First-principles data

According to rev-vdW-DF2//r2SCAN+rVV10, HCl/freestanding 1L-MoS₂ with V_S in the top S plane at a concentration of 1 per 16 sites of that plane (coverage 0.72 × 10¹⁴ cm⁻², molecular state) (remark: not checked against measurements) has an Ead (negative values indicate attraction to the surface) of -0.23 eV.
According to r2SCAN molecular dynamics, one impact of a neutral 25 eV H atom on clean (110)-oriented tungsten surface (launched straight down at a 0 K slab, toward a spot 0.1 Å from the highest W atom, on a line 0.10 Å from a top W and 1.48 Å from another W 2.1 Å below the top, depths counted down from the highest host atom, negative values lying above it) (remark: one trajectory, not a mean; leaves out the loss to the electrons, which may be larger) has a slab kinetic energy at 0.1 fs of 0.00 eV, a slab kinetic energy at 1 fs of 0.00 eV, a slab kinetic energy at 1.9 fs of 0.00 eV, a slab kinetic energy at 2.8 fs of 0.01 eV, a slab kinetic energy at 3.4 fs of 0.11 eV and a slab kinetic energy at 4.4 fs of 0.49 eV.
According to DFT (r2SCAN), an In atom (bonded to 7 O; to 6 O without the defect; 3.46 Å from the defect) at an O vacancy holding two H (charge 0; as two H on metals; the missing O was bonded to 4 In; nearest metals In at 2.1 Å, In at 2.2 Å, In at 2.6 Å, In at 2.6 Å and In at 3.5 Å) in In-Ga-O in the amorphous phase (In:Ga at. ratio 2:1) (remark: not checked against measurements; a learned potential made the glass; with the core hole its sign may differ) has an initial-state indium 1s core-electron binding energy minus its mean value in the film without defects of 0.02 eV and an initial-state indium 1s core-electron binding energy minus that of the same atom without the defect of 0.00 eV.
At the r2SCAN+rVV10 on r2SCAN geometries level, an extra Ru atom in hydrogenated amorphous silicon nitride (SiN:H) with 20% H (mean over cells' lowest sites) (remark: not checked against measurements; the glass is a bond-switching model) shows a (2+/+) thermodynamic transition level above the valence band edge of 0.84 eV, a (+/0) thermodynamic transition level above the valence band edge of 1.25 eV and a (0/-) thermodynamic transition level above the valence band edge of 2.43 eV.
According to r2SCAN+rVV10, NaCl-type GaN with O substituting 12.5% of the anions, charge-balanced by vacancies on 4.17% of the cation sites (Ga₄₆N₄₂O₆ supercell, zero stress) has a mean atomic charge of Ga from Bader analysis of 1.77 e, a mean atomic charge of N from Bader analysis of -1.74 e and a mean atomic charge of O from Bader analysis of -1.37 e.
According to DD-RSH-CAM, W on Zn's site in ZnInGaO4 (R3m) has a ZPL energy for hole capture by the +3 charge state of 3.10 eV, a Franck–Condon relaxation energy on hole trapping by the +3 charge state of 1.33 eV, a ⟨ħω⟩ (h⁺ capture, initial q = +3) of 81 meV, a lower bound on the electron–phonon coupling strength (Huang–Rhys S) for hole capture at defect charge +3 of 16.4, a classical nonradiative hole-trapping barrier (defect charge +3 before capture) of 0.58 eV and an emission peak energy for radiative hole capture in charge state +3 of 1.76 eV.
At the scalar-relativistic LDA level, an isolated Cr⁰–Se⁰ atom pair (for the lowest-energy unrestricted determinant found) (remark: unlike r2SCAN's) shows a 2M_S at R = 0.7 Å of 0.00, a 2M_S at R = 1 Å of 0.00, a 2M_S at R = 1.1 Å of 0.00, a 2M_S at R = 1.2 Å of 4, a 2M_S at R = 1.5 Å of 2 and a 2M_S at R = 1.6 Å of 2.
According to r2SCAN-D4//ωB97X-D3(BJ), the unimolecular decomposition of InClBr(g) to InCl(g) and Br(g) (remark: not checked against measurements) has a 0 K bond dissociation energy of 1.61 eV.